First-principles data

Within r2SCAN+rVV10, rhombohedral CrGeOS (R3m, #160) is found to have a heat of formation of -0.91 eV per atom.
Within r2SCAN+rVV10 shifted to the HSE06 gap, monoclinic CdPuO2(TeO3)2 (C2/m, #12) is found to have a photon energy hν at the 1 per micron onset of direct absorption of 2.97 eV, a calculated blueshift of the absorption onset from the bandgap of 0.25 eV, a photon energy hν at the 10 per micron onset of direct absorption of 4.07 eV, an absorption coefficient at 589 nm from direct transitions of 0.00 per μm and an ideal PCE at 0.5 μm absorber thickness (direct transitions only) of 4.1 %.
SrAgVTe3 (P21/m) was studied in r2SCAN+rVV10, where its V magnetic moment equals 2.28 μ_B.
Fr2NaDyI6 (Fm-3m) was studied in r2SCAN+rVV10, where its electron effective mass m* equals 1.30 mₑ.
Within r2SCAN+rVV10, orthorhombic BaLaPtTe3 (Cmcm, #63) is found to have a R at λ = 450 nm of 38 %, a R at λ = 550 nm of 31 %, a R at λ = 633 nm of 27 % and a R at λ = 650 nm of 26 %.
rhombohedral CrSn3(PO4)6 (R3, #146) was studied in r2SCAN shifted to the HSE06 gap, where its refractive index n (λ → ∞) equals 2.11, its electronic dielectric constant equals 4.45, its refractive index at 589 nm equals 2.80, its birefringence in the long-wavelength limit equals 0.056, its birefringence (λ = 589 nm) equals 0.648 and its photon energy hν at the 1 per micron onset of direct absorption equals 1.66 eV.
Sr2PtAg (Amm2) was studied in r²SCAN, where its DOS at the Fermi level equals 0.41 per eV per atom.
Heusler Ni2MnSn (Fm-3m, #225) was studied in r²SCAN, where its L* value equals 71, its colour parameter a* equals 4, its b* equals 7 and its C* value in CIELAB color space equals 9.
La3Ga5SiO14 (P3) was studied in r²SCAN, where its electron effective mass m* equals 0.45 mₑ.
Within r2SCAN+U, trigonal Cs2UCl6 (P-3m1, #164) is found to have a mean atoms-in-molecules (AIM) charge on Cs of 0.89 e, a mean atoms-in-molecules (AIM) charge on U of 2.42 e and a mean atoms-in-molecules (AIM) charge on Cl of -0.70 e.
monoclinic NaPb2IO6 (P21/c, #14) was studied in r²SCAN, where its heat of formation equals -1.07 eV per atom.
SrNi3Zn9 (C2/m) was studied in r²SCAN (remark: metallic, and in good metals electrons carry most of the heat), where its Pugh's ratio B/G equals 2.77, its longitudinal wave velocity equals 4.40 km s⁻¹, its transverse wave speed cT equals 2.17 km s⁻¹, its average sound velocity equals 2.44 km s⁻¹, its ΘD equals 297 K and its κ_min equals 0.81 W/m·K.